{"formula": "Mg2TiGeO6", "sg": "R3", "case": "-0.8% uniaxial strain along [0001]", "xc": "DFT-PBEsol", "electron band mass [m₀]": 1.36}
{"formula": "ScCdInO4", "sg": "R3m", "xc": "DFT-PBEsol", "electron band mass [m₀]": 0.27}
{"formula": "Tl6TeO6", "sg": "R-3", "xc": "mBJ", "electron band mass [m₀]": 0.57}
{"formula": "Sc2InAlN4", "sg": "P2/m", "case": "+1.5% uniaxial strain along [001]", "xc": "DFT-PBE", "electron band mass [m₀]": 0.52}
{"formula": "mullite-type Bi2Al4O9", "case": "-1.5% biaxial strain in the (001) plane", "xc": "LAK", "electron band mass [m₀]": 0.58}
{"formula": "SnSiC2", "sg": "P63mc", "case": "-0.75% uniaxial strain along [11-20]", "xc": "DFT-PBEsol", "electron band mass [m₀]": 0.35}
{"formula": "SnSrTi2O6", "sg": "P4/mmm", "xc": "LDA+U", "remark": "doubtful", "electron band mass [m₀]": 0.63}
{"formula": "CdZrO3", "sg": "R3c", "case": "-3% uniaxial strain along [1-100]", "xc": "DFT-PBEsol", "electron band mass [m₀]": 0.41}
{"formula": "potassium tetrafluorogallate", "sg": "I-4m2", "xc": "DFT (LDA)", "electron band mass [m₀]": 0.62}
{"formula": "PbCdSe2", "sg": "R-3m", "case": "at 1 GPa", "xc": "DFT-PBEsol", "remark": "doubtful: the gap is so narrow that the bands may be inverted", "electron band mass [m₀]": 0.19}
{"formula": "ZrGeSi2O8", "sg": "P2/m", "xc": "DFT-PBEsol", "electron band mass [m₀]": 0.68}
{"formula": "WGePbO6", "sg": "P2", "case": "at 1 GPa", "xc": "DFT-PBEsol", "electron band mass [m₀]": 1.66}
{"formula": "indium arsenate", "sg": "P3121", "case": "+2.4% biaxial strain in the (0001) plane", "xc": "DFT-PBEsol", "electron band mass [m₀]": 0.39}
{"formula": "Al4P3Sb", "sg": "Cm", "case": "+2.4% shear strain between [010] and [001]", "xc": "DFT-PBEsol", "remark": "doubtful", "electron band mass [m₀]": 0.32}
{"formula": "Si2As3PO14", "sg": "P1", "xc": "RPBE", "electron band mass [m₀]": 0.50}
{"formula": "Pb2AsNbO6", "sg": "Amm2", "xc": "DFT-PBE", "electron band mass [m₀]": 0.54}
{"formula": "BAl7N8", "sg": "P3m1", "xc": "DFT-PBE", "electron band mass [m₀]": 0.36}
{"formula": "cubic rubidium hexafluorosilicate", "xc": "DFT-PBEsol", "electron band mass [m₀]": 0.53}
{"formula": "BiSc2AlO6", "sg": "R3", "xc": "DFT (LDA)", "electron band mass [m₀]": 0.92}
{"formula": "InBN2", "sg": "I-42d", "xc": "DFT-PBE", "electron band mass [m₀]": 0.30}
{"formula": "Sc6SSe4Te4", "case": "isolated sheet", "xc": "DFT (LDA)", "remark": "doubtful", "electron band mass [m₀]": 0.58}
{"formula": "Zr3SiO8", "sg": "Pmmm", "xc": "DFT-PBEsol", "electron band mass [m₀]": 0.90}
{"formula": "GaAl3O6", "sg": "Cm", "case": "+1.6% uniaxial strain along [001]", "xc": "PW91", "electron band mass [m₀]": 0.34}
{"formula": "33R-silicon carbide", "case": "-3% uniaxial strain along [1-100], other dimensions held", "xc": "GFN1-xTB (tight binding)", "electron band mass [m₀]": 0.57, "experiment": "unstrained SiC (alpha, wurtzite, P63mc): electron mass 0.6 m_e (300 K)"}
{"formula": "InGaN2", "sg": "P3m1", "case": "+1% uniaxial strain along [0001]", "xc": "revPBE", "remark": "doubtful: the gap is so narrow that the bands may be inverted", "electron band mass [m₀]": 0.05}
{"formula": "ZrSi5C6", "sg": "P3m1", "xc": "DFT-PBE", "electron band mass [m₀]": 0.33}
{"formula": "Tl2TeI6", "sg": "Fm-3m", "xc": "DFT (LDA)", "electron band mass [m₀]": 0.19}
{"formula": "Pb2TiSnO6", "sg": "P4/mmm", "case": "on the lattice of Ba2TiSnO6", "xc": "DFT-PBE", "remark": "doubtful", "electron band mass [m₀]": 0.43}
{"formula": "lithium hexafluorohafnate", "sg": "P-31m", "xc": "DFT-r2SCAN", "remark": "doubtful", "electron band mass [m₀]": 4.62}
{"formula": "calcite-type strontium carbonate", "sg": "R-3c", "xc": "DFT-PBEsol", "electron band mass [m₀]": 0.72}
{"formula": "CaPbSn2O6", "sg": "Pmm2", "case": "at 2.5 GPa", "xc": "DFT (LDA)", "electron band mass [m₀]": 0.23}
{"formula": "CuAlCl2Br2", "sg": "Cm", "xc": "PBE+D3(BJ)", "electron band mass [m₀]": 0.40}